{"compound": "monoclinic ordered Mg0.25Zn0.75GeO3", "space_group": "C2", "method": "PBE", "mean distance from Mg to its 6 nearest neighbours [Å]": 2.144, "mean distance from Zn to its 6 nearest neighbours [Å]": 2.273}
{"compound": "clinopyroxene magnesium metagermanate", "space_group": "C2/c", "method": "PBEsol", "mean distance from Mg to its 6 nearest neighbours [Å]": 2.096}